Computed values

[r²SCAN ΔSCF] amorphous HfO2 layer between (001)-oriented TiN electrodes with an additional 5.2 oxygen atoms per square nanometre, added O atom (bonded to 5 Ti at 2.08 to 2.20 Å; 2.3 Å into the electrode from the electrode's outer plane) at interstitial O (2.3 Å into the electrode from the electrode's outer plane) in a stack (remark: atoms' shifts narrowly missed their lab check; one small model of the interface; the stack has a lower, rebuilt form; includes a wider rearrangement of the stack; the shift's zero is unsure by a few tenths of an eV; includes this model's interface dipole): O 1s core-level shift relative to the mean binding energy 3 to 5.5 Å from the metal in defect-free amorphous HfO2 = 0.86 eV
[PBEsol ΔSCF on HSE06 geometries] layer of (100)-oriented o-HfO2 with an amorphous Al2O3 underlayer, O atom (bonded to 2 Al at 1.73 to 1.83 Å and 1 Hf at 2.15 Å; 0.6 Å into the amorphous Al2O3 from the interface) in a stack (remark: atoms' shifts narrowly missed their lab check; one small model of the interface; the band offset between the layers probably has the wrong sign): O 1s core-electron binding-energy shift ΔEb against the site-averaged value inside orthorhombic HfO2 = 0.07 eV, initial-state part of the O 1s shift (relative to the mean line inside the orthorhombic HfO2) = -0.58 eV, final-state (screening) part of the O 1s shift (relative to the mean line inside the orthorhombic HfO2) = 0.65 eV